{"formula": "In₃Ga₂P₄As", "sg": "R3m, no. 160", "case": "uniaxial strain ε = +0.75% along [0001]", "xc": "PBE", "remark": "doubtful: the gap is so narrow that the bands may be inverted", "m_h* (harmonic average over directions) [m0]": 0.072}